DFT results

| compound | case | functional | remark | ⁶⁷Zn NMR quadrupolar coupling parameter C_Q [MHz] |
|---|---|---|---|---|
| a-InGaZnO4 cooled at a rate of 3 × 10¹² K/s | Zn atom (bonded to 3 O; to 4 O without the defect; 2.18 Å from the defect) at an O vacancy (charge 0; the missing O was bonded to 1 In, 1 Ga and 2 Zn; nearest metals In at 1.5 Å, Ga at 1.8 Å, Zn at 2.2 Å, Zn at 2.7 Å and Ga at 3.5 Å) | LAK on r2SCAN geometries | such values missed their lab check; a learned potential made the glass; includes a lasting rearrangement of the glass | -35.3 |